Formula	System	Theory	Remark	Result
the aqueous cleavage of the Si-H bond of Si(SiH3)3-H (a cluster model of silicon) by water (helped by ethylenediamine)	3 further explicit waters, etchant at 1 mol/L, associative path	PBE0-D3(BJ)/SMD//B3LYP-D4	this method missed its lab check; the change with temperature is unreliable	log10 of the Eyring rate per bond in s⁻¹ (80 °C, 1 mol/L of etchant) -0.9
Si–O bond cleavage in SiF₃-OGe(OH)₃ (a cluster model of SiGe oxide) by H₃PO₄ in aqueous solution	plus 3 explicit H2O, etchant conc. 1 M, proceeding associatively	ωB97M-V/C-PCM//B3LYP-D4	this method missed its lab check; the change with temperature is unreliable	log10 of the Eyring rate per bond in s⁻¹ (80 °C, 1 mol/L of etchant) 4.6; log10 of the Eyring rate per bond in s⁻¹ (160 °C, 1 mol/L of etchant) 3.8
HF-induced Si–Si bond scission in the silicon model cluster Si(OH)₃–SiH₃ in the aqueous phase	no further explicit waters, etchant at 1 mol/L, direct path with no adduct	r²SCAN-D4/SMD//B3LYP-D4	this method missed its lab check; the change with temperature is unreliable	log10 of the Eyring rate per bond in s⁻¹ (80 °C, 1 mol/L of etchant) -8.8
aqueous cleavage of the Si-O bond of Si(OPO(OH)2)(OSiH3)2-OSiH3 (a cluster model of SiO2) by H3PO4	plus 3 explicit H2O, etchant conc. 1 M, proceeding associatively	r²SCAN-D4/SMD//B3LYP-D4	this method missed its lab check; the change with temperature is unreliable	log10 of the Eyring rate per bond in s⁻¹ (80 °C, 1 mol/L of etchant) 5.4; log10 of the Eyring rate per bond in s⁻¹ (160 °C, 1 mol/L of etchant) 5.4
the aqueous cleavage of the Si-Ge bond of Si(SiH3)2(OH)-GeH3 (a cluster model of SiGe) by F⁻	3 further explicit waters, etchant at 1 mol/L, associative path	ωB97M-V/C-PCM//B3LYP-D4	this method missed its lab check; the change with temperature is unreliable; rough, as its top isn't a saddle; a lower path may exist; ωB97M-V's barriers for Ge and SiGe are far above those from measured etch rates	log10 of the Eyring rate per bond in s⁻¹ (80 °C, 1 mol/L of etchant) 3.5
the aqueous cleavage of the Si-Si bond of Si(OH)3-SiH3 (a cluster model of silicon) by OH⁻	2 further explicit waters, etchant at 1 mol/L, associative path	r²SCAN-D4/SMD//B3LYP-D4	this method missed its lab check; the change with temperature is unreliable	log10 of the Eyring rate per bond in s⁻¹ (80 °C, 1 mol/L of etchant) 5.5
the aqueous cleavage of the Ge-Si bond of GeH2(OH)-SiH3 (a cluster model of SiGe) by F⁻	3 further explicit waters, etchant at 1 mol/L, associative path	PBE0-D3(BJ)/SMD//B3LYP-D4	this method missed its lab check; the change with temperature is unreliable; ωB97M-V's barriers for Ge and SiGe are far above those from measured etch rates	log10 of the Eyring rate per bond in s⁻¹ (80 °C, 1 mol/L of etchant) -9.0
the aqueous cleavage of the Si-N bond of Si(NHSiH3)2(OH)-NHSiH3 (a cluster model of silicon nitride) by H2F3⁻	3 further explicit waters, etchant at 1 mol/L, associative path	r²SCAN-D4/SMD//B3LYP-D4	this method missed its lab check; the change with temperature is unreliable; ωB97M-V's Si-N barriers are far below those from measured etch rates	log10 of the Eyring rate per bond in s⁻¹ (80 °C, 1 mol/L of etchant) 6.0
Si-O scission by F⁻ (aqueous, HSQ cluster model SiH₃-OSiH₃)	plus 3 explicit H2O, etchant conc. 1 M, proceeding associatively	ωB97M-V/C-PCM//B3LYP-D4	this method missed its lab check; the change with temperature is unreliable; rough, as its top isn't a saddle	log10 of the Eyring rate per bond in s⁻¹ (80 °C, 1 mol/L of etchant) 1.4
Si–N bond cleavage in SiF₃-N(SiH₃)₂ (a silicon nitride cluster model) by HF₂⁻ with NH₄⁺ in aqueous solution	3 additional explicit water molecules, 1 M preassociated etchant, associative pathway	LC-ωPBE-D3(BJ)/SMD//B3LYP-D4	this method missed its lab check; the change with temperature is unreliable; rough, as its top isn't a saddle; ωB97M-V's Si-N barriers are far below those from measured etch rates	log10 of the Eyring rate per bond in s⁻¹ (80 °C, 1 mol/L of preassociated etchant) 6.5
aqueous cleavage of the Si-O bond of Si(CH2Cl)(OH)2-OSiH3 (a cluster model of a low-k film or a silane's monolayer) by water	extra explicit H2O: 3, medium: pure water, mechanism: associative	PBE0-D3(BJ)/SMD//B3LYP-D4	this method missed its lab check; the change with temperature is unreliable	log10 of the Eyring rate per bond in s⁻¹ (80 °C, in pure water) -1.4; log10 of the Eyring rate per bond in s⁻¹ (160 °C, in pure water) -0.6
the aqueous cleavage of the Ge-H bond of GeH(GeH3)2-H (a cluster model of germanium) by F⁻	1 further explicit water, etchant at 1 mol/L, direct path with no adduct	LC-ωPBE-D3(BJ)/SMD//B3LYP-D4	this method missed its lab check; the change with temperature is unreliable; with so few waters the separated reactants lie too high, so the etchant seems too reactive; ωB97M-V's barriers for Ge and SiGe are far above those from measured etch rates	log10 of the Eyring rate per bond in s⁻¹ (80 °C, 1 mol/L of etchant) -11.6
hydrolytic cleavage of the silicon–germanium bond of the SiGe model compound SiH₂(GeH₃)-GeH₃ by H2O in an aqueous medium	extra explicit H2O: 3, medium: pure water, mechanism: associative	r²SCAN-D4/SMD//B3LYP-D4	this method missed its lab check; the change with temperature is unreliable; ωB97M-V's barriers for Ge and SiGe are far above those from measured etch rates	log10 of the Eyring rate per bond in s⁻¹ (80 °C, in pure water) -4.5; log10 of the Eyring rate per bond in s⁻¹ (160 °C, in pure water) -2.8
the aqueous cleavage of the Si-O bond of Si(OSiH3)(OH)2-OH (a cluster model of SiO2) by HF	3 further explicit waters, etchant at 1 mol/L, associative path	DLPNO-CCSD(T)/CBS//B3LYP-D4 plus ωB97M-V/SMD solvation	this method missed its lab check; the change with temperature is unreliable	log10 of the Eyring rate per bond in s⁻¹ (80 °C, 1 mol/L of etchant) 1.5
the aqueous cleavage of the As-O bond of As(OH)2-OAs(OH)2 (a cluster model of the native oxide of a III-V compound of As) by OH⁻	3 further explicit waters, etchant at 1 mol/L, associative path	LC-ωPBE-D3(BJ)/SMD//B3LYP-D4	this method missed its lab check; the change with temperature is unreliable	log10 of the Eyring rate per bond in s⁻¹ (80 °C, 1 mol/L of etchant) 3.8
the aqueous cleavage of the Si-Ge bond of SiHF2-GeH3 (a cluster model of SiGe) by water	3 further explicit waters, in pure water, associative path	LC-ωPBE-D3(BJ)/SMD//B3LYP-D4	this method missed its lab check; the change with temperature is unreliable; ωB97M-V's barriers for Ge and SiGe are far above those from measured etch rates	log10 of the Eyring rate per bond in s⁻¹ (80 °C, in pure water) -0.4; log10 of the Eyring rate per bond in s⁻¹ (160 °C, in pure water) 0.7
Si–O bond scission in aqueous SiF₃-OSi(OH)₃, a molecular model of SiO₂, by H2O with the aid of H₃PO₄	plus 3 explicit H2O, etchant conc. 1 M, proceeding associatively	ωB97M-V/C-PCM//B3LYP-D4	this method missed its lab check; the change with temperature is unreliable	log10 of the Eyring rate per bond in s⁻¹ (80 °C, 1 mol/L of etchant) 3.8; log10 of the Eyring rate per bond in s⁻¹ (160 °C, 1 mol/L of etchant) 3.3
aqueous oxidation of the Si-Si bond of Si(OH)-Si under the dimer of a nine-atom cage cut from Si(100) and capped with H (a cluster model of silicon) by HO2⁻	reactants plus 3 explicit H2O, etchant conc. 1 M, multistep oxidative route	PBE0-D3(BJ)/SMD//B3LYP-D4	this method missed its lab check; the change with temperature is unreliable	log10 of the Eyring rate per bond in s⁻¹ (80 °C, 1 mol/L of etchant) 7.0
reaction Si(OH)F₂-OSiH₃ + CH3COOH (aq, Si-O cleavage, SiO₂ cluster model)	plus 3 explicit H2O, etchant conc. 1 M, proceeding associatively	LC-ωPBE-D3(BJ)/SMD//B3LYP-D4	this method missed its lab check; the change with temperature is unreliable	log10 of the Eyring rate per bond in s⁻¹ (80 °C, 1 mol/L of etchant) -0.2
the aqueous cleavage of the Si-Si bond of SiH2(OH)-Si(SiH3)(GeH3)2 (a cluster model of SiGe) by HF	3 further explicit waters, etchant at 1 mol/L, associative path	ωB97M-V/C-PCM//B3LYP-D4	this method missed its lab check; the change with temperature is unreliable	log10 of the Eyring rate per bond in s⁻¹ (80 °C, 1 mol/L of etchant) 1.2
aqueous cleavage of the Si-O bond of Si(CH3)3-OSi(OH)3 (a cluster model of a silylated oxide or low-k film) by H3PO4	direct mechanism with no adduct intermediate, 3 additional explicit waters, etchant concentration 1 mol/L	PBE0-D3(BJ)/SMD//B3LYP-D4	this method missed its lab check; the change with temperature is unreliable	log10 of the Eyring rate per bond in s⁻¹ (80 °C, 1 mol/L of etchant) -4.7; log10 of the Eyring rate per bond in s⁻¹ (160 °C, 1 mol/L of etchant) -3.3
wet-etch step in which aqueous NH₂OH, reacting through its O, breaks the Si-O bond of Si(OSiH₃)(OH)₂-OSiH₃ (cluster model for SiO₂)	plus 3 explicit H2O, etchant conc. 1 M, proceeding associatively	r²SCAN-D4/SMD//B3LYP-D4	this method missed its lab check; the change with temperature is unreliable	log10 of the Eyring rate per bond in s⁻¹ (80 °C, 1 mol/L of etchant) -0.9
aqueous cleavage of the In-N bond of [In(OH)3-NH2]⁻ (a cluster model of InN in an alkali) by water	model with 3 extra explicit waters, bond hydrolysis in pure water	ωB97M-V/C-PCM//B3LYP-D4	this method missed its lab check; the change with temperature is unreliable; the metal has fewer neighbors than in many solids, so may react far more easily than its film; the metal may hold too few waters; ωB97M-V's barriers on metals are below measured ones	log10 of the Eyring rate per bond in s⁻¹ (80 °C, in pure water) 9.2; log10 of the Eyring rate per bond in s⁻¹ (160 °C, in pure water) 10.0
cleavage of the Si–O bond by aqueous F⁻ in the SiF₃-OSi(OH)₃ cluster model of SiO₂	plus 3 explicit H2O, etchant conc. 1 M, proceeding associatively	ωB97M-V/C-PCM//B3LYP-D4	this method missed its lab check; the change with temperature is unreliable	log10 of the Eyring rate per bond in s⁻¹ (80 °C, 1 mol/L of etchant) 5.3